Relaxed structures from a DFT study of Cl at the Σ13 (31-40)[0001] symmetric tilt grain boundary in hcp Ru

They can include metastable forms and reference structures, such as a clean host or a free molecule. Learned potentials proposed many of the starting structures, and made any amorphous part.

A slab (1 Cl and 143 Ru atoms, net moment 3.5 μB), relaxed in r2SCAN with the first 24 atoms held:
144
Lattice="8.5247 0 0 4.2623 9.7498 0 0 0 35.93" pbc="T T F"
Ru 5.33 7.684 16.009
Ru 9.592 7.684 16.009
Ru 3.198 2.045 16.14
Ru 7.461 2.045 16.14
Ru 1.067 0.569 16.972
Ru 5.33 0.569 16.972
Ru 3.198 4.705 17.089
Ru 7.461 4.705 17.089
Ru 5.33 3.214 17.297
Ru 9.592 3.214 17.297
Ru 3.198 7.139 17.406
Ru 7.461 7.139 17.406
Ru 3.198 2.265 18.526
Ru 7.461 2.265 18.526
Ru 5.33 8.091 18.634
Ru 9.592 8.091 18.634
Ru 7.461 9.581 18.842
Ru 11.723 9.581 18.842
Ru 5.33 5.447 18.957
Ru 9.592 5.447 18.957
Ru 3.198 6.922 19.791
Ru 7.461 6.922 19.791
Ru 5.33 2.812 19.922
Ru 9.592 2.812 19.922
Ru 5.33 7.522 6.499
Ru 9.588 7.522 6.499
Ru 3.197 1.688 6.7
Ru 7.46 1.688 6.699
Ru 1.066 0.051 7.06
Ru 5.329 0.05 7.06
Ru 3.198 4.258 7.247
Ru 7.46 4.259 7.247
Ru 5.329 2.834 7.649
Ru 9.591 2.834 7.649
Ru 3.197 6.953 7.861
Ru 7.459 6.952 7.863
Ru 5.329 5.445 8.272
Ru 9.592 5.445 8.273
Ru 7.46 9.542 8.493
Ru 11.722 9.542 8.495
Ru 5.329 8.072 8.981
Ru 9.591 8.072 8.981
Ru 3.198 2.462 9.141
Ru 7.46 2.462 9.141
Ru 1.067 0.969 9.569
Ru 5.329 0.969 9.569
Ru 3.198 5.079 9.764
Ru 7.461 5.078 9.764
Ru 5.329 3.585 10.224
Ru 9.591 3.585 10.224
Ru 7.46 7.689 10.482
Ru 11.723 7.688 10.482
Ru 5.33 6.185 10.864
Ru 9.592 6.186 10.864
Ru 3.197 0.563 11.078
Ru 7.46 0.563 11.078
Ru 5.329 8.827 11.578
Ru 9.591 8.827 11.578
Ru 3.198 3.193 11.772
Ru 7.46 3.193 11.772
Ru 1.067 1.683 12.152
Ru 5.329 1.683 12.152
Ru 3.198 5.81 12.367
Ru 7.46 5.81 12.367
Ru 5.329 4.322 12.872
Ru 9.591 4.322 12.872
Ru 7.46 8.441 13.09
Ru 11.722 8.441 13.09
Ru 5.329 6.936 13.441
Ru 9.591 6.936 13.441
Ru 3.198 1.294 13.648
Ru 7.46 1.294 13.648
Ru 5.329 9.572 14.221
Ru 9.591 9.572 14.221
Ru 3.198 3.932 14.377
Ru 7.46 3.932 14.377
Ru 1.067 2.425 14.729
Ru 5.33 2.425 14.73
Ru 3.198 6.528 14.93
Ru 7.46 6.528 14.93
Ru 5.329 5.077 15.479
Ru 9.592 5.077 15.479
Ru 7.461 9.2 15.752
Ru 11.723 9.199 15.752
Ru 3.198 4.327 20.183
Ru 7.461 4.327 20.184
Ru 1.067 0.204 20.452
Ru 5.329 0.205 20.453
Ru 3.198 1.655 21.001
Ru 7.461 1.656 21.001
Ru 5.33 7.302 21.203
Ru 9.593 7.296 21.204
Ru 7.461 8.809 21.559
Ru 11.721 8.809 21.555
Ru 5.329 4.697 21.712
Ru 9.592 4.696 21.72
Ru 3.199 6.166 22.283
Ru 7.46 6.165 22.283
Ru 1.067 2.063 22.491
Ru 5.329 2.063 22.49
Ru 3.195 3.567 22.844
Ru 7.463 3.567 22.844
Ru 5.329 9.199 23.055
Ru 9.592 9.199 23.06
Ru 3.195 0.938 23.559
Ru 7.463 0.938 23.559
Ru 5.329 6.564 23.778
Ru 9.591 6.559 23.765
Ru 7.461 8.069 24.152
Ru 11.724 8.068 24.157
Ru 9.591 3.942 24.386
Ru 5.325 3.952 24.357
Ru 3.197 5.438 24.852
Ru 7.464 5.439 24.853
Ru 1.067 1.313 25.079
Ru 5.329 1.312 25.058
Ru 3.191 2.815 25.468
Ru 7.467 2.816 25.468
Ru 9.591 8.446 25.709
Ru 5.327 8.473 25.714
Ru 3.204 0.205 26.155
Ru 7.456 0.209 26.153
Ru 5.334 5.835 26.357
Ru 9.594 5.834 26.378
Ru 3.205 7.326 26.783
Ru 7.447 7.325 26.782
Ru 5.332 3.212 26.945
Ru 9.593 3.213 26.997
Ru 3.192 4.671 27.435
Ru 7.455 4.679 27.42
Ru 5.328 0.558 27.649
Ru 1.067 0.587 27.658
Ru 3.235 2.059 28.039
Ru 7.42 2.059 28.036
Ru 5.339 7.721 28.269
Ru 9.595 7.676 28.265
Ru 11.709 9.17 28.645
Ru 7.47 9.147 28.651
Ru 5.321 4.93 28.875
Ru 9.593 5.029 28.894
Ru 3.249 6.6 29.237
Ru 7.413 6.605 29.298
Ru 5.324 2.606 29.42
Cl 8.552 5.399 31.044

A slab (1 Cl and 144 Ru atoms, net moment 2.3 μB), relaxed in r2SCAN with the first 24 atoms held:
145
Lattice="8.5247 0 0 4.2623 9.7498 0 0 0 35.93" pbc="T T F"
Ru 5.33 7.684 16.009
Ru 9.592 7.684 16.009
Ru 3.198 2.045 16.14
Ru 7.461 2.045 16.14
Ru 1.067 0.569 16.972
Ru 5.33 0.569 16.972
Ru 3.198 4.705 17.089
Ru 7.461 4.705 17.089
Ru 5.33 3.214 17.297
Ru 9.592 3.214 17.297
Ru 3.198 7.139 17.406
Ru 7.461 7.139 17.406
Ru 3.198 2.265 18.526
Ru 7.461 2.265 18.526
Ru 5.33 8.091 18.634
Ru 9.592 8.091 18.634
Ru 7.461 9.581 18.842
Ru 11.723 9.581 18.842
Ru 5.33 5.447 18.957
Ru 9.592 5.447 18.957
Ru 3.198 6.922 19.791
Ru 7.461 6.922 19.791
Ru 5.33 2.812 19.922
Ru 9.592 2.812 19.922
Ru 5.328 7.522 6.499
Ru 9.592 7.522 6.499
Ru 3.197 1.688 6.7
Ru 7.46 1.688 6.7
Ru 1.067 0.05 7.06
Ru 5.329 0.05 7.06
Ru 3.198 4.258 7.247
Ru 7.46 4.258 7.247
Ru 5.329 2.834 7.649
Ru 9.591 2.834 7.649
Ru 3.196 6.952 7.862
Ru 7.459 6.953 7.861
Ru 5.33 5.445 8.272
Ru 9.592 5.445 8.272
Ru 7.46 9.542 8.494
Ru 11.722 9.542 8.494
Ru 5.329 8.072 8.981
Ru 9.591 8.072 8.981
Ru 3.198 2.461 9.141
Ru 7.46 2.462 9.141
Ru 1.067 0.968 9.569
Ru 5.329 0.968 9.569
Ru 3.198 5.078 9.764
Ru 7.461 5.078 9.764
Ru 5.329 3.585 10.224
Ru 9.591 3.585 10.224
Ru 7.46 7.688 10.482
Ru 11.723 7.688 10.482
Ru 5.33 6.185 10.864
Ru 9.592 6.185 10.864
Ru 3.198 0.563 11.078
Ru 7.46 0.563 11.078
Ru 5.329 8.826 11.577
Ru 9.591 8.826 11.577
Ru 3.198 3.193 11.771
Ru 7.46 3.193 11.772
Ru 1.067 1.683 12.152
Ru 5.329 1.683 12.152
Ru 3.198 5.81 12.367
Ru 7.46 5.81 12.367
Ru 5.329 4.322 12.872
Ru 9.591 4.322 12.872
Ru 7.46 8.441 13.09
Ru 11.722 8.441 13.09
Ru 5.329 6.936 13.441
Ru 9.592 6.936 13.441
Ru 3.198 1.294 13.648
Ru 7.46 1.294 13.648
Ru 5.329 9.572 14.221
Ru 9.592 9.572 14.221
Ru 3.198 3.932 14.377
Ru 7.46 3.932 14.376
Ru 1.067 2.425 14.729
Ru 5.33 2.425 14.729
Ru 3.198 6.528 14.93
Ru 7.46 6.528 14.93
Ru 5.329 5.077 15.479
Ru 9.592 5.077 15.479
Ru 7.46 9.199 15.752
Ru 11.723 9.199 15.752
Ru 3.198 4.328 20.18
Ru 7.461 4.327 20.181
Ru 1.067 0.204 20.453
Ru 5.329 0.204 20.453
Ru 3.198 1.654 21.001
Ru 7.46 1.654 21.002
Ru 5.33 7.301 21.202
Ru 9.592 7.301 21.202
Ru 7.46 8.809 21.555
Ru 11.722 8.809 21.555
Ru 5.33 4.697 21.713
Ru 9.591 4.697 21.713
Ru 3.198 6.17 22.282
Ru 7.46 6.167 22.284
Ru 1.067 2.062 22.491
Ru 5.329 2.062 22.491
Ru 3.198 3.567 22.835
Ru 7.46 3.567 22.844
Ru 5.328 9.199 23.059
Ru 9.592 9.199 23.059
Ru 3.198 0.937 23.563
Ru 7.46 0.938 23.567
Ru 5.327 6.56 23.777
Ru 9.594 6.559 23.777
Ru 7.46 8.065 24.155
Ru 11.722 8.072 24.161
Ru 5.329 3.952 24.356
Ru 9.591 3.952 24.356
Ru 3.198 5.439 24.85
Ru 7.46 5.44 24.849
Ru 1.063 1.31 25.072
Ru 5.333 1.31 25.072
Ru 3.198 2.816 25.454
Ru 7.46 2.811 25.467
Ru 5.325 8.461 25.706
Ru 9.595 8.461 25.706
Ru 3.198 0.191 26.157
Ru 7.46 0.212 26.184
Ru 5.334 5.843 26.364
Ru 9.586 5.843 26.364
Ru 7.46 7.346 26.788
Ru 11.723 7.334 26.787
Ru 5.349 3.207 26.95
Ru 9.57 3.206 26.951
Ru 3.197 4.67 27.407
Ru 7.46 4.68 27.447
Ru 1.065 0.578 27.661
Ru 5.332 0.578 27.661
Ru 3.197 2.072 27.979
Ru 7.459 2.093 28.101
Ru 5.326 7.711 28.281
Ru 9.594 7.711 28.281
Ru 7.46 9.121 28.665
Ru 11.722 9.133 28.688
Ru 5.326 4.933 28.876
Ru 9.593 4.932 28.876
Ru 3.197 6.554 29.224
Ru 7.459 6.565 29.23
Ru 1.231 2.668 29.479
Ru 5.164 2.669 29.478
Cl 3.198 2.586 30.978

A slab (1 Cl and 143 Ru atoms, net moment 3.3 μB), relaxed in r2SCAN with the first 24 atoms held:
144
Lattice="8.5247 0 0 4.2623 9.7498 0 0 0 35.93" pbc="T T F"
Ru 5.33 7.684 16.009
Ru 9.592 7.684 16.009
Ru 3.198 2.045 16.14
Ru 7.461 2.045 16.14
Ru 1.067 0.569 16.972
Ru 5.33 0.569 16.972
Ru 3.198 4.705 17.089
Ru 7.461 4.705 17.089
Ru 5.33 3.214 17.297
Ru 9.592 3.214 17.297
Ru 3.198 7.139 17.406
Ru 7.461 7.139 17.406
Ru 3.198 2.265 18.526
Ru 7.461 2.265 18.526
Ru 5.33 8.091 18.634
Ru 9.592 8.091 18.634
Ru 7.461 9.581 18.842
Ru 11.723 9.581 18.842
Ru 5.33 5.447 18.957
Ru 9.592 5.447 18.957
Ru 3.198 6.922 19.791
Ru 7.461 6.922 19.791
Ru 5.33 2.812 19.922
Ru 9.592 2.812 19.922
Ru 5.329 7.522 6.499
Ru 9.59 7.522 6.499
Ru 3.197 1.689 6.7
Ru 7.46 1.688 6.7
Ru 1.067 0.05 7.06
Ru 5.329 0.051 7.06
Ru 3.198 4.258 7.247
Ru 7.46 4.258 7.247
Ru 5.329 2.835 7.649
Ru 9.591 2.835 7.649
Ru 3.197 6.953 7.862
Ru 7.459 6.953 7.862
Ru 5.329 5.445 8.273
Ru 9.592 5.445 8.272
Ru 7.46 9.543 8.494
Ru 11.722 9.543 8.494
Ru 5.328 8.073 8.981
Ru 9.591 8.072 8.981
Ru 3.198 2.462 9.142
Ru 7.46 2.462 9.141
Ru 1.067 0.969 9.569
Ru 5.329 0.969 9.569
Ru 3.198 5.079 9.764
Ru 7.461 5.079 9.764
Ru 5.329 3.585 10.224
Ru 9.591 3.585 10.224
Ru 7.46 7.689 10.482
Ru 11.723 7.689 10.482
Ru 5.33 6.186 10.864
Ru 9.592 6.186 10.864
Ru 3.198 0.563 11.078
Ru 7.46 0.563 11.078
Ru 5.329 8.827 11.578
Ru 9.591 8.827 11.578
Ru 3.198 3.193 11.772
Ru 7.46 3.193 11.772
Ru 1.067 1.683 12.152
Ru 5.329 1.683 12.152
Ru 3.198 5.81 12.367
Ru 7.46 5.81 12.367
Ru 5.329 4.322 12.872
Ru 9.591 4.322 12.872
Ru 7.46 8.441 13.09
Ru 11.722 8.441 13.09
Ru 5.329 6.936 13.441
Ru 9.592 6.936 13.441
Ru 3.198 1.294 13.648
Ru 7.46 1.294 13.648
Ru 5.329 9.572 14.221
Ru 9.592 9.572 14.221
Ru 3.198 3.932 14.377
Ru 7.46 3.932 14.377
Ru 1.067 2.425 14.729
Ru 5.33 2.425 14.73
Ru 3.198 6.528 14.931
Ru 7.46 6.528 14.93
Ru 5.329 5.077 15.479
Ru 9.592 5.077 15.479
Ru 7.461 9.199 15.752
Ru 11.723 9.199 15.752
Ru 3.197 4.327 20.182
Ru 7.461 4.327 20.182
Ru 1.067 0.205 20.451
Ru 5.329 0.206 20.454
Ru 3.198 1.656 21.002
Ru 7.46 1.655 21
Ru 5.329 7.303 21.203
Ru 9.592 7.299 21.204
Ru 7.461 8.81 21.554
Ru 11.72 8.809 21.554
Ru 5.329 4.697 21.71
Ru 9.591 4.697 21.718
Ru 3.197 6.168 22.283
Ru 7.461 6.17 22.284
Ru 1.066 2.064 22.489
Ru 5.329 2.064 22.489
Ru 3.194 3.568 22.843
Ru 7.463 3.568 22.842
Ru 5.327 9.2 23.052
Ru 9.59 9.197 23.062
Ru 3.195 0.937 23.562
Ru 7.462 0.938 23.56
Ru 5.328 6.564 23.776
Ru 9.591 6.56 23.768
Ru 7.456 8.069 24.158
Ru 11.723 8.069 24.156
Ru 9.593 3.941 24.385
Ru 5.33 3.956 24.357
Ru 7.461 5.438 24.846
Ru 3.194 5.44 24.854
Ru 1.069 1.313 25.079
Ru 5.325 1.314 25.061
Ru 3.196 2.813 25.471
Ru 7.457 2.814 25.461
Ru 5.33 8.478 25.712
Ru 9.592 8.457 25.706
Ru 3.204 0.214 26.165
Ru 7.447 0.211 26.151
Ru 5.335 5.84 26.353
Ru 9.589 5.834 26.383
Ru 7.456 7.332 26.785
Ru 11.722 7.333 26.782
Ru 5.311 3.208 26.955
Ru 9.574 3.212 26.953
Ru 3.208 4.692 27.394
Ru 7.47 4.671 27.424
Ru 1.057 0.575 27.647
Ru 5.311 0.573 27.651
Ru 7.419 2.061 28.027
Ru 3.207 2.08 28.096
Ru 5.333 7.735 28.267
Ru 9.596 7.656 28.289
Ru 7.486 9.13 28.661
Ru 11.714 9.152 28.65
Ru 5.35 4.958 28.877
Ru 9.614 4.999 28.905
Ru 3.254 6.59 29.234
Ru 7.432 6.575 29.23
Ru 5.394 2.643 29.429
Cl 2.173 3.19 30.1

A slab (1 Cl and 143 Ru atoms, net moment 3.5 μB), relaxed in r2SCAN with the first 24 atoms held:
144
Lattice="8.5247 0 0 4.2623 9.7498 0 0 0 35.93" pbc="T T F"
Ru 5.33 7.684 16.009
Ru 9.592 7.684 16.009
Ru 3.198 2.045 16.14
Ru 7.461 2.045 16.14
Ru 1.067 0.569 16.972
Ru 5.33 0.569 16.972
Ru 3.198 4.705 17.089
Ru 7.461 4.705 17.089
Ru 5.33 3.214 17.297
Ru 9.592 3.214 17.297
Ru 3.198 7.139 17.406
Ru 7.461 7.139 17.406
Ru 3.198 2.265 18.526
Ru 7.461 2.265 18.526
Ru 5.33 8.091 18.634
Ru 9.592 8.091 18.634
Ru 7.461 9.581 18.842
Ru 11.723 9.581 18.842
Ru 5.33 5.447 18.957
Ru 9.592 5.447 18.957
Ru 3.198 6.922 19.791
Ru 7.461 6.922 19.791
Ru 5.33 2.812 19.922
Ru 9.592 2.812 19.922
Ru 5.328 7.522 6.499
Ru 9.591 7.522 6.499
Ru 3.197 1.688 6.7
Ru 7.46 1.688 6.7
Ru 1.067 0.05 7.06
Ru 5.329 0.05 7.06
Ru 3.198 4.258 7.247
Ru 7.46 4.258 7.247
Ru 5.329 2.834 7.649
Ru 9.591 2.834 7.649
Ru 3.196 6.953 7.862
Ru 7.459 6.953 7.862
Ru 5.329 5.445 8.273
Ru 9.592 5.445 8.272
Ru 7.46 9.542 8.494
Ru 11.722 9.542 8.494
Ru 5.329 8.072 8.981
Ru 9.591 8.072 8.981
Ru 3.198 2.462 9.142
Ru 7.46 2.462 9.142
Ru 1.067 0.969 9.569
Ru 5.329 0.969 9.569
Ru 3.198 5.079 9.764
Ru 7.461 5.079 9.764
Ru 5.329 3.585 10.224
Ru 9.591 3.585 10.224
Ru 7.46 7.688 10.482
Ru 11.723 7.688 10.482
Ru 5.33 6.185 10.864
Ru 9.592 6.185 10.864
Ru 3.198 0.563 11.078
Ru 7.46 0.563 11.078
Ru 5.329 8.827 11.578
Ru 9.591 8.827 11.578
Ru 3.198 3.193 11.772
Ru 7.46 3.193 11.772
Ru 1.067 1.683 12.152
Ru 5.329 1.683 12.152
Ru 3.198 5.81 12.367
Ru 7.46 5.81 12.367
Ru 5.329 4.322 12.872
Ru 9.591 4.322 12.872
Ru 7.46 8.441 13.09
Ru 11.722 8.441 13.09
Ru 5.329 6.936 13.441
Ru 9.592 6.936 13.441
Ru 3.198 1.294 13.648
Ru 7.46 1.294 13.648
Ru 5.329 9.572 14.221
Ru 9.591 9.572 14.221
Ru 3.198 3.932 14.377
Ru 7.46 3.932 14.377
Ru 1.067 2.425 14.73
Ru 5.33 2.424 14.73
Ru 3.198 6.527 14.93
Ru 7.461 6.527 14.931
Ru 5.329 5.077 15.479
Ru 9.592 5.077 15.479
Ru 7.46 9.199 15.752
Ru 11.723 9.199 15.752
Ru 3.199 4.327 20.176
Ru 7.459 4.327 20.177
Ru 1.067 0.204 20.453
Ru 5.33 0.204 20.454
Ru 3.198 1.655 21
Ru 7.46 1.654 21.001
Ru 5.329 7.301 21.203
Ru 9.591 7.302 21.205
Ru 7.462 8.809 21.557
Ru 11.721 8.808 21.56
Ru 5.329 4.7 21.707
Ru 9.591 4.7 21.7
Ru 3.196 6.172 22.287
Ru 7.461 6.172 22.29
Ru 1.067 2.063 22.491
Ru 5.33 2.062 22.491
Ru 3.2 3.569 22.83
Ru 7.46 3.568 22.832
Ru 5.328 9.197 23.058
Ru 9.59 9.202 23.058
Ru 3.193 0.936 23.565
Ru 7.465 0.937 23.568
Ru 5.328 6.567 23.784
Ru 9.593 6.561 23.795
Ru 7.458 8.074 24.155
Ru 11.721 8.074 24.156
Ru 5.333 3.954 24.349
Ru 9.592 3.961 24.342
Ru 3.198 5.436 24.858
Ru 7.457 5.438 24.853
Ru 1.067 1.33 25.08
Ru 5.332 1.309 25.067
Ru 3.202 2.821 25.441
Ru 7.46 2.819 25.449
Ru 5.324 8.46 25.702
Ru 9.588 8.469 25.707
Ru 3.187 0.21 26.176
Ru 7.472 0.206 26.183
Ru 5.333 5.832 26.376
Ru 9.581 5.843 26.358
Ru 3.21 7.317 26.784
Ru 7.449 7.334 26.78
Ru 5.332 3.209 26.945
Ru 9.586 3.222 26.9
Ru 3.194 4.704 27.422
Ru 7.47 4.702 27.457
Ru 1.061 0.609 27.718
Ru 5.332 0.564 27.654
Ru 3.213 2.089 28.032
Ru 7.468 2.094 28.051
Ru 5.311 7.701 28.3
Ru 9.579 7.711 28.252
Ru 11.713 9.128 28.683
Ru 7.473 9.163 28.673
Ru 5.334 4.921 28.878
Ru 3.132 6.535 29.24
Ru 7.388 6.6 29.221
Ru 9.672 2.968 29.292
Ru 5.343 2.631 29.433
Cl 10.368 4.924 30.608
